1. Hf₀.₅Zr₀.₅O₂:Ga (Pca2₁, 6.25% cation-site substitution, 1.56% of O sites vacant for charge balance), 0 GPa, Hf₁₅Zr₁₅Ga₂O₆₃ quasirandom supercell, single configuration: r²SCAN+rVV10 (remark: not checked against measurements) unit-cell parameter a 5.243 angstrom, b-axis lattice parameter 5.027 angstrom, lattice parameter c 5.060 angstrom
2. wurtzite Al0.75Sc0.25N with Mg on 8.33% of the cation sites and Ti on 8.33% of the cation sites, stress-free, one quasi-random Al28Sc12Ti4Mg4N48 cell: r2SCAN (remark: not checked against measurements) unit-cell parameter a 3.272 angstrom, lattice parameter c 4.998 angstrom
3. Sc-doped wurtzite GaN with Sc on 50% of cation sites, confined to alternate (0001) planes, supercell of Ga₂₄Sc₂₄N₄₈, σij = 0 for all components: LDA unit-cell parameter a 3.329 angstrom, lattice parameter c 5.172 angstrom
4. yttrium- and molybdenum-doped TiO₂ anatase (2 Y and 1 Mo in place of titanium in 8 formula units), lowest-energy config. found, stress σ = 0, s.g. P1, ideal anatase axes a ≤ b: LDA (remark: not checked against measurements; the anatase cell is partly reconstructed) cell parameter a 3.688 angstrom, unit cell parameter b 3.780 angstrom, c 10.521 angstrom, volume per formula unit 36.04 Å3, maximum deviation of the cell angles from 90° 10.1 °